Te(311) slab (No. 221), d_slab = 9.5 Å; WC (remark: doubtful); average DOS within approximately ±0.2 eV of the Fermi level 0.429 states/eV per atom
Hf6CuZn5(001) slab (No. 71), d_slab = 20.7 Å; HSE03; average DOS within approximately ±0.2 eV of the Fermi level 0.555 states/eV per atom
Sc5AuCu4(110) slab (No. 123), d_slab = 9.2 Å; DFT-r2SCAN; average DOS within approximately ±0.2 eV of the Fermi level 0.892 states/eV per atom
Pt2NiGe4 (R-3m), (11-20) surface, 5.9 Å film; DFT-r2SCAN; average DOS within approximately ±0.2 eV of the Fermi level 0.480 states/eV per atom
MnFe3Co (No. 44); DFT (LDA); average DOS within approximately ±0.2 eV of the Fermi level 1.649 states/eV per atom; maximum site-projected spin moment 0.198 μ_B
Mg2Pd2Ga3, (001) thin film, around 12 Å in thickness, indices relative to the ordered structure's axes, outermost Ga exchanged for In; DFT (LDA); average DOS within approximately ±0.2 eV of the Fermi level 0.463 states/eV per atom
MgZr2Sn(100) slab (No. 139), d_slab = 4.3 Å; WC; average DOS within approximately ±0.2 eV of the Fermi level 1.707 states/eV per atom
Ag3Cu(11-20) slab (No. 166), d_slab = 7.0 Å; DFT-PBEsol; average DOS within approximately ±0.2 eV of the Fermi level 0.264 states/eV per atom
Hf2CoSi2(010) slab (No. 12), d_slab = 3.8 Å; DFT-PBEsol; average DOS within approximately ±0.2 eV of the Fermi level 0.913 states/eV per atom
Pd2AuCu3(110) slab (No. 123), d_slab = 4.3 Å; DFT-HSE06; average DOS within approximately ±0.2 eV of the Fermi level 0.204 states/eV per atom
La4InGa2(10-11) slab (No. 166), d_slab = 4.5 Å; mBEEF; average DOS within approximately ±0.2 eV of the Fermi level 1.253 states/eV per atom
WRh2 (I41/amd), (001) surface, 5.7 Å film; DFT-PBEsol; average DOS within approximately ±0.2 eV of the Fermi level 1.255 states/eV per atom
Sc4HfAl2 (No. 166); HISS; average DOS within approximately ±0.2 eV of the Fermi level 0.610 states/eV per atom
MgYAl(10-10) slab (No. 194), d_slab = 8.7 Å; DFT-HSE06; average DOS within approximately ±0.2 eV of the Fermi level 0.843 states/eV per atom
ScTiP(101) slab (No. 129), d_slab = 13.1 Å; HSEsol; average DOS within approximately ±0.2 eV of the Fermi level 0.647 states/eV per atom
CrRu3 (P63/mmc), (10-10) surface, 11.5 Å film; DFT-PBEsol; average DOS within approximately ±0.2 eV of the Fermi level 1.107 states/eV per atom
MgRuGa (No. 38); HISS; average DOS within approximately ±0.2 eV of the Fermi level 0.251 states/eV per atom
K2AlF6(11-20) slab (No. 164), d_slab = 11.2 Å; HISS (remark: doubtful: a missing or small moment may come from starting with too little spin, or none); average DOS within approximately ±0.2 eV of the Fermi level 0.468 states/eV per atom
Cu7GaSi2 (I4/mmm); DFT-r2SCAN; average DOS within approximately ±0.2 eV of the Fermi level 0.275 states/eV per atom
MoAlSb (I4mm); DFT-PBEsol; average DOS within approximately ±0.2 eV of the Fermi level 0.122 states/eV per atom; Voigt–Reuss–Hill shear modulus 123.4 GPa; Young's modulus (Voigt–Reuss–Hill average) 293.2 GPa; elastic stiffness constant C11 283.3 GPa; elastic stiffness constant C12 96.07 GPa; elastic stiffness constant C13 84.84 GPa
WNi3Zn2(101) slab (No. 123), d_slab = 12.9 Å; DFT-PBEsol; average DOS within approximately ±0.2 eV of the Fermi level 0.579 states/eV per atom
BaSr2RhO5(010) slab (No. 71), d_slab = 8.9 Å; DFT-PBEsol; average DOS within approximately ±0.2 eV of the Fermi level 0.365 states/eV per atom; spin polarization around the Fermi energy -35.14 %; maximum site-projected spin moment 0.616 μ_B
hcp Ni(10-11) slab, d_slab = 9.4 Å; DFT-PBEsol; average DOS within approximately ±0.2 eV of the Fermi level 1.992 states/eV per atom; spin polarization around the Fermi energy -83.32 %; maximum site-projected spin moment 0.703 μ_B
WPt4 (No. 87); DFT-HSE06; average DOS within approximately ±0.2 eV of the Fermi level 0.590 states/eV per atom